Calculated properties

Formula; System; Method; Remark; Lu incorporation energy from bixbyite Lu2O3 with monoclinic HfO2 formed [eV per Lu]
free-standing (101) slab of tetragonal (P42/nmc) Hf0.5Zr0.5O2 with 6 cation layers; indexed on a 3.6 × 3.6 × 5.2 Å cell, Hf and Zr in alternate planes, bare, 2 Lu for Hf and 1 O vacancy per 45 Å² cell, dopants in the outermost cation layer; one-shot HSE06 on r2SCAN+rVV10 orbitals and geometries; "not checked against measurements; the doped film is only metastable"; -0.583